First-principles data

Compound	Symmetry	Case	Functional	e²qQ/h of ⁷³Ge [MHz]	Local spin population from Voronoi analysis [electrons]
rutile germanium oxide	P4₂/mnm	vanadium-for-germanium substitution, charge 0, spin 1/2, about D2h symmetry, nucleus: Ge with 6 O at 1.87 to 1.91 Å, 3.44 Å from the atom with the most spin, mean of 4 alike	PBEsol on HSE06 geometries	16.2	0.000